Simulation summary

Within N12, a neutral Pb monovacancy in rubidium lead bromide (RbPb2Br5) (I4/mcm, #140) (32-atom supercell, elemental reference states) (remark: doubtful: it includes the strain energy of another functional's geometry) is found to have a defect formation energy of 3.34 eV. A neutral Mg monovacancy (site 2 of 2) in magnesium molybdenum nitride (Mg3MoN4) (C2/m, #12) (48-atom supercell, elemental reference states) was studied in DFT-HSE06 (remark: doubtful: it includes the strain energy of another functional's geometry), where its defect formation energy equals 6.85 eV. Within DFT-HSE06, a neutral Tl monovacancy in Tl2SeI4 (I4/mmm, #139) (28-atom supercell, elemental reference states) (remark: doubtful: it includes the strain energy of another functional's geometry) is found to have a defect formation energy of 2.04 eV. Within PET-OMat-S (machine-learned potential), a neutral Pt monovacancy (site 2 of 3) in Ti5Pt5Ge3Si2 (Imm2, #44) (30-atom supercell, elemental reference states) is found to have a defect formation energy of 3.26 eV. A neutral Se vacancy (site 1 of 2) in a sheet of ReSeTe (36-atom cell, from the pure elements) was studied in PET-OMat-S (machine-learned potential), where its defect formation energy equals 2.71 eV. A neutral Au monovacancy in intermetallic Ti2MoAu (Fm-3m, #225) (32-atom supercell, elemental reference states) was studied in r2SCAN-L (remark: doubtful: it includes the strain energy of another functional's geometry), where its defect formation energy equals 2.12 eV. Within DFT-r2SCAN, a neutral Sn-on-In antisite (site 6 of 6) in intermetallic Ag2In6Sn (Cm, #8) (27-atom supercell, elemental reference states) is found to have a defect formation energy of 0.25 eV. A neutral Li monovacancy in lithium magnesium iodide (Li2MgI4) (Cmmm, #65) (42-atom supercell, elemental reference states) was studied in AM05 (remark: doubtful: it includes the strain energy of another functional's geometry), where its defect formation energy equals 3.17 eV.